gas-phase dissociative ionization e⁻ + GeCl3(hfac) → GeCl3⁺ + hfac + 2 e⁻, hfac: hexafluoroacetylacetonato; ωB97M-V//ωB97X-D3(BJ) (remark: not checked against measurements); 0 K thermochemical limit for the reaction: 11.45 eV
gas-phase dissociative electron attachment e⁻ + VO(OEt)3 → VO(OEt)2⁻ + OEt; B2GP-PLYP-D3(BJ)//ωB97X-D3(BJ) (remark: not checked against measurements; a structure keeps a stray imaginary mode); 0 K thermochemical limit for the reaction: 3.24 eV